{"compound": "(10-11)-oriented SrCd2As2 surface", "space_group": "P-3m1, no. 164", "method": "RPBE", "remark": "relaxed again to a volume 8% larger than its try's", "energy of oxygen adsorption with the revised Perdew–Burke–Ernzerhof (RPBE) functional [eV]": 0.59, "CO adsorption energy (RPBE) [eV]": -0.18, "E_ads(O) − E_ads(CO) (RPBE) [eV]": 0.77}
{"compound": "(001)-oriented Fe2CoSn3 surface", "space_group": "Cmmm, no. 65", "method": "RPBE", "energy of oxygen adsorption with the revised Perdew–Burke–Ernzerhof (RPBE) functional [eV]": 0.004}
{"compound": "(100)-oriented AlMo4Se8 surface", "space_group": "F-43m, no. 216", "method": "RPBE", "energy of oxygen adsorption with the revised Perdew–Burke–Ernzerhof (RPBE) functional [eV]": 0.59, "CO adsorption energy (RPBE) [eV]": -1.00, "E_ads(O) − E_ads(CO) (RPBE) [eV]": 1.59}
{"compound": "(102)-oriented MnFe4SiB2 surface", "space_group": "I4/mcm, no. 140", "system": "slab: large", "method": "RPBE", "energy of oxygen adsorption with the revised Perdew–Burke–Ernzerhof (RPBE) functional [eV]": -0.845}
{"compound": "Fe6Ga2Al", "space_group": "C2/m", "system": "(010) surface, slab: large", "method": "RPBE", "energy of oxygen adsorption with the revised Perdew–Burke–Ernzerhof (RPBE) functional [eV]": -0.029}
{"compound": "(0001)-oriented 1T-PdTe2 surface", "method": "RPBE", "energy of oxygen adsorption with the revised Perdew–Burke–Ernzerhof (RPBE) functional [eV]": 1.909, "OOH adsorption energy (RPBE) [eV]": 4.32, "E_ads(O) − E_ads(OOH) (RPBE) [eV]": -2.41}
{"compound": "(301)-oriented AgAl8 surface", "space_group": "I4/mmm, no. 139", "system": "slab: large", "method": "RPBE", "energy of oxygen adsorption with the revised Perdew–Burke–Ernzerhof (RPBE) functional [eV]": -1.681}
{"compound": "BaMg5Cu2", "space_group": "Immm", "system": "(103) surface", "method": "RPBE", "energy of oxygen adsorption with the revised Perdew–Burke–Ernzerhof (RPBE) functional [eV]": -1.69}
{"compound": "Ti2Al", "space_group": "I4/mcm", "system": "(110) surface", "method": "RPBE", "energy of oxygen adsorption with the revised Perdew–Burke–Ernzerhof (RPBE) functional [eV]": -2.264}
{"compound": "(001)-oriented perovskite PbRuO3 surface", "space_group": "Pnma, no. 62", "method": "RPBE", "energy of oxygen adsorption with the revised Perdew–Burke–Ernzerhof (RPBE) functional [eV]": 1.16}
{"compound": "GdCo2Ge2", "space_group": "I4/mmm", "system": "(001) surface", "method": "RPBE", "energy of oxygen adsorption with the revised Perdew–Burke–Ernzerhof (RPBE) functional [eV]": -1.243}
{"compound": "Pt3PbP", "space_group": "P4/nmm, no. 129", "method": "RPBE", "energy of oxygen adsorption with the revised Perdew–Burke–Ernzerhof (RPBE) functional [eV]": 0.21, "RPBE adsorption energy of C relative to that of O [eV]": 2.211}
{"compound": "(101)-oriented CaTi2Ir2 surface", "space_group": "I4/mmm, no. 139", "method": "RPBE", "energy of oxygen adsorption with the revised Perdew–Burke–Ernzerhof (RPBE) functional [eV]": -2.69}
{"compound": "(100)-oriented Er2Mo3Si4 surface", "space_group": "P21/c, no. 14", "method": "RPBE", "energy of oxygen adsorption with the revised Perdew–Burke–Ernzerhof (RPBE) functional [eV]": -1.94, "energy of carbon adsorption with the revised Perdew–Burke–Ernzerhof (RPBE) functional [eV]": 2.11, "RPBE adsorption energy of C relative to that of O [eV]": 4.05}
{"compound": "MnRhAs", "space_group": "P-62m", "system": "(11-21) surface", "method": "RPBE", "energy of oxygen adsorption with the revised Perdew–Burke–Ernzerhof (RPBE) functional [eV]": 0.073}
{"compound": "(103)-oriented HfNb2C2 surface", "space_group": "Immm, no. 71", "method": "RPBE", "energy of oxygen adsorption with the revised Perdew–Burke–Ernzerhof (RPBE) functional [eV]": -2.466}
{"compound": "ZrNbB2", "space_group": "Amm2", "system": "(010) surface, slab: large", "method": "RPBE", "energy of oxygen adsorption with the revised Perdew–Burke–Ernzerhof (RPBE) functional [eV]": -2.797}
{"compound": "Ce3Mn4Pb4", "space_group": "Immm", "system": "(101) surface", "method": "RPBE", "energy of oxygen adsorption with the revised Perdew–Burke–Ernzerhof (RPBE) functional [eV]": -2.25, "energy of nitrogen adsorption with the revised Perdew–Burke–Ernzerhof (RPBE) functional [eV]": -1.78, "RPBE adsorption energy of N relative to that of O [eV]": 0.471}
{"compound": "(213)-oriented Fe5SiB2 surface", "space_group": "I4/mcm, no. 140", "system": "slab: large", "method": "RPBE", "energy of oxygen adsorption with the revised Perdew–Burke–Ernzerhof (RPBE) functional [eV]": -0.45}
{"compound": "(201)-oriented Ti2ReB2 surface", "space_group": "P4/mbm, no. 127", "method": "RPBE", "energy of oxygen adsorption with the revised Perdew–Burke–Ernzerhof (RPBE) functional [eV]": -1.957}
{"compound": "(021)-oriented Ta8Nb3W2 surface", "space_group": "P-1, no. 2", "system": "slab: large", "method": "RPBE", "energy of oxygen adsorption with the revised Perdew–Burke–Ernzerhof (RPBE) functional [eV]": -2.287}
{"compound": "Fe6Ga", "space_group": "R-3m", "system": "(0001) surface", "method": "RPBE", "energy of oxygen adsorption with the revised Perdew–Burke–Ernzerhof (RPBE) functional [eV]": -0.28, "energy of carbon adsorption with the revised Perdew–Burke–Ernzerhof (RPBE) functional [eV]": 1.53, "RPBE adsorption energy of C relative to that of O [eV]": 1.809}
{"compound": "(102)-oriented Sc2CoIn surface", "space_group": "P4/mmm, no. 123", "method": "RPBE", "energy of oxygen adsorption with the revised Perdew–Burke–Ernzerhof (RPBE) functional [eV]": -2.45}
{"compound": "(112)-oriented ZrNiP2 surface", "space_group": "P4/nmm, no. 129", "method": "RPBE", "energy of oxygen adsorption with the revised Perdew–Burke–Ernzerhof (RPBE) functional [eV]": -0.32, "energy of nitrogen adsorption with the revised Perdew–Burke–Ernzerhof (RPBE) functional [eV]": 0.25, "RPBE adsorption energy of N relative to that of O [eV]": 0.571}